First-principles data

[r²SCAN+rVV10] C17H17BrN2 (space group P-1): principal EFG component Vzz at the Br site = 73.0 ×10²¹ V/m², asymmetry parameter η of the Br EFG tensor = 0.11, modulus of the bromine nuclear quadrupole coupling e²Qq/h = 545 MHz, highest NQR transition frequency for Br = 273 MHz
[r²SCAN+rVV10] KNaRuCl6 (space group P-31c): principal EFG component Vzz at the Cl site = 18.4 ×10²¹ V/m², asymmetry parameter η of the Cl EFG tensor = 0.26, modulus of the chlorine nuclear quadrupole coupling e²Qq/h = 36.3 MHz, highest NQR transition frequency for Cl = 18.3 MHz
[r2SCAN] TiTaNb2Mo (space group P21/m): principal EFG component Vzz at the Ti site = -1.24 ×10²¹ V/m², asymmetry parameter η of the Ti EFG tensor = 0.93, modulus of the titanium nuclear quadrupole coupling e²Qq/h = 7.38 MHz, highest NQR transition frequency for Ti = 1.43 MHz, principal EFG component Vzz at the Ta site = -3.14 ×10²¹ V/m², asymmetry parameter η of the Ta EFG tensor = 0.07
[r2SCAN] SrSiH6 (space group R-3m): principal EFG component Vzz at the H site = 1.00 ×10²¹ V/m², asymmetry parameter η of the H EFG tensor = 0.30, modulus of the hydrogen nuclear quadrupole coupling e²Qq/h = 0.069 MHz, highest NQR transition frequency for H = 0.057 MHz
[r2SCAN] Li2CeTeO6 (space group R-3): principal EFG component Vzz at the Li site = 0.167 ×10²¹ V/m², asymmetry parameter η of the Li EFG tensor = 0.00, modulus of the lithium nuclear quadrupole coupling e²Qq/h = 0.161 MHz, highest NQR transition frequency for Li = 0.081 MHz, principal EFG component Vzz at the Ce site = -21.7 ×10²¹ V/m², asymmetry parameter η of the Ce EFG tensor = 0.00
[r²SCAN+rVV10] C19H11Br2NO (space group P-1): principal EFG component Vzz at the O site = -16.6 ×10²¹ V/m², asymmetry parameter η of the O EFG tensor = 0.12, modulus of the oxygen nuclear quadrupole coupling e²Qq/h = 10.3 MHz, highest NQR transition frequency for O = 3.08 MHz, principal EFG component Vzz at the N site = -7.51 ×10²¹ V/m², asymmetry parameter η of the N EFG tensor = 0.08
[r2SCAN] barium tellurate (space group P21/c): principal EFG component Vzz at the Ba site = -10.3 ×10²¹ V/m², asymmetry parameter η of the Ba EFG tensor = 0.79, modulus of the barium nuclear quadrupole coupling e²Qq/h = 58.6 MHz, highest NQR transition frequency for Ba = 32.2 MHz, principal EFG component Vzz at the Te site = 10.7 ×10²¹ V/m², asymmetry parameter η of the Te EFG tensor = 0.60
[r2SCAN] RbLu2CuSe3S (space group Cmcm): principal EFG component Vzz at the Rb site = -1.75 ×10²¹ V/m², asymmetry parameter η of the Rb EFG tensor = 0.06, modulus of the rubidium nuclear quadrupole coupling e²Qq/h = 5.66 MHz, highest NQR transition frequency for Rb = 2.83 MHz, principal EFG component Vzz at the Lu site = 2.14 ×10²¹ V/m², asymmetry parameter η of the Lu EFG tensor = 0.01
[r2SCAN] Ti2ZnO (space group Cmcm): principal EFG component Vzz at the Zn site = 5.10 ×10²¹ V/m², asymmetry parameter η of the Zn EFG tensor = 0.16, modulus of the zinc nuclear quadrupole coupling e²Qq/h = 15.0 MHz, highest NQR transition frequency for Zn = 4.49 MHz, principal EFG component Vzz at the O site = -1.50 ×10²¹ V/m², asymmetry parameter η of the O EFG tensor = 0.55
[r²SCAN+rVV10] CsRb2AlSb2 (space group Ibam): principal EFG component Vzz at the Sb site = -17.4 ×10²¹ V/m², asymmetry parameter η of the Sb EFG tensor = 0.39, modulus of the antimony nuclear quadrupole coupling e²Qq/h = 229 MHz, highest NQR transition frequency for Sb = 66.7 MHz
[r²SCAN+rVV10] Na2CaP2S6·8H2O (space group C2/c): principal EFG component Vzz at the Ca site = -1.39 ×10²¹ V/m², asymmetry parameter η of the Ca EFG tensor = 0.99, modulus of the calcium nuclear quadrupole coupling e²Qq/h = 1.37 MHz, highest NQR transition frequency for Ca = 0.264 MHz, principal EFG component Vzz at the P site = 0.91 ×10²¹ V/m², asymmetry parameter η of the P EFG tensor = 0.95
[r2SCAN] BaYMn2S5 (space group P4/mmm): principal EFG component Vzz at the Ba site = 7.20 ×10²¹ V/m², asymmetry parameter η of the Ba EFG tensor = 0.00, modulus of the barium nuclear quadrupole coupling e²Qq/h = 41.1 MHz, highest NQR transition frequency for Ba = 20.5 MHz, principal EFG component Vzz at the Y site = -0.42 ×10²¹ V/m², asymmetry parameter η of the Y EFG tensor = 0.00